First-principles data

Formula, Symmetry, Theory, Computed band gap Eg [eV]
orthorhombic SrCaZnS3, "Cmcm, no. 63", B3PW91, 3.86
orthorhombic SiGe2, "C2221, no. 20", GLLB-SC, 1.23